formula  space group  case  method  remark  result
GaLuCaSi  No. 38  on the lattice of CaLaGaSi  PBEsol  -  room-temperature resistivity 63.6 μΩ·cm
InAlLi$_2$Se$_4$  No. 82  -  r2SCAN+D4  -  effective mass of electrons 0.30 m_0
PtNiMnSc  No. 216  on the lattice of ScMnRhPt  rMS-RPBEl  -  computed bandgap energy 0.00 eV
Ba3SSe2  Immm  -  TM  doubtful  effective mass of electrons 0.42 m_0
ZrNbSb  I4/mmm  -  optB88-vdW  -  cell volume per atom 21.3 Å3/atom
AlGa$_2$P$_2$Sb  No. 119  -  PET-OMAD-S (machine-learned potential)  -  lowest zone-centre optic mode frequency (negative when imaginary) 66.24 cm⁻¹
WCu$_3$As$_2$  No. 115  -  r2SCAN  -  ΔH$_f$ 0.11 eV/atom
Sn2TaSe4Te2  P3m1  -  rVV10  -  ΔH$_f$ -0.28 eV/atom
VW$_4$NbC$_6$  No. 187  -  HSE06  doubtful: it includes the strain energy of another functional's geometry  ΔH$_f$ -0.19 eV/atom
Cu$_3$Pt$_2$Y  No. 44  -  MACE-MPA-0 (machine-learned potential)  without LO-TO splitting  maximum zone-center phonon frequency (no LO-TO splitting) 273 cm⁻¹
AlBN2  P3m1  +2.25% shear strain between [11-20] and [1-100]  PBEsol  -  E(ε) − E(0) 1.759 meV per atom; τ$_{shear}$ 3.029 GPa
Heusler InPd$_2$Sc  No. 225  -  WC  -  computed bandgap energy 0.00 eV